Computed values

| Formula | Symmetry | Theory | Vibrational free energy at 50 K [meV/atom] | Vibrational free energy at 100 K [meV/atom] | Vibrational free energy at 200 K [meV/atom] | Vibrational free energy at 298 K [meV/atom] | Vibrational free energy at 600 K [meV/atom] | Vibrational free energy at 1000 K [meV/atom] |
|---|---|---|---|---|---|---|---|---|
| orthorhombic Gd2TiO5 | - | r2SCAN | 63 | 61 | 51 | 34 | -57 | -232 |
| triclinic ScCrV2O6 | P1, No. 1 | r2SCAN+U | 72 | 72 | 66 | 54 | -19 | -170 |
| orthorhombic ordered Na0.5Li1.5Si3 | Pnma, No. 62 | r2SCAN | 51 | 49 | 39 | 20 | -79 | -267 |
| trigonal SrZnAsO | P-3m1, No. 164 | r2SCAN | 37 | 34 | 18 | -9 | -132 | -354 |
| AgCd2GaTe4 | I-42m | r2SCAN+rVV10 | 18 | 10 | -21 | -63 | -237 | -528 |
| wurtzite beryllium monosulfide | - | r2SCAN | 75 | 74 | 69 | 57 | -14 | -163 |
| tetragonal ScFeC2 | P4/nmm, No. 129 | r2SCAN | 76 | 75 | 68 | 54 | -23 | -180 |
| monoclinic SrRuF6 | C2, No. 5 | r2SCAN | 50 | 47 | 32 | 9 | -103 | -308 |
| monoclinic BaP3 | C2/m, No. 12 | r2SCAN+rVV10 | 41 | 38 | 21 | -6 | -127 | -347 |
| Ba4BiSbO | I4mm | r2SCAN+rVV10 | 17 | 8 | -24 | -67 | -246 | -542 |
| rhombohedral YMg2Ni9 | R-3m, No. 166 | r2SCAN | 36 | 34 | 19 | -6 | -125 | -342 |
| SmCrTeO6 | P-31c | r2SCAN+U | 72 | 71 | 63 | 48 | -32 | -193 |
| trigonal BaMn(PO4)2 | P-3, No. 147 | r2SCAN+U | 89 | 88 | 80 | 66 | -9 | -160 |
| Cd4SeS3 | Pmn21 | r2SCAN+rVV10 | 29 | 23 | -1 | -35 | -184 | -439 |
| CoGe2 | Cmce | r2SCAN | 34 | 31 | 15 | -12 | -136 | -360 |
| palmierite-type tribasic barium phosphate | - | r2SCAN | 76 | 73 | 61 | 42 | -52 | -230 |
| tetragonal SrAu2Ga2 | P4/nmm, No. 129 | r2SCAN | 18 | 10 | -20 | -61 | -234 | -522 |
| CuAu-I-type MnPd | - | r2SCAN | 30 | 27 | 9 | -20 | -153 | -388 |
| cubic holmium hydride oxide | F-43m, No. 216 | r2SCAN | 103 | 101 | 93 | 78 | 4 | -144 |
| monoclinic Rb3CuO2 | P21/c, No. 14 | r2SCAN | 31 | 24 | -1 | -36 | -188 | -447 |
| tetragonal thallium monosulfide | I4/mcm, No. 140 | r2SCAN+rVV10 | 21 | 12 | -19 | -62 | -236 | -526 |
| monoclinic BaCaCuO3 | C2/m, No. 12 | r2SCAN | 49 | 47 | 35 | 13 | -91 | -287 |
| ErPdSb | F-43m | r2SCAN | 22 | 16 | -8 | -44 | -199 | -464 |
| orthorhombic perovskite SrNbO3 | - | r2SCAN | 58 | 56 | 45 | 26 | -71 | -255 |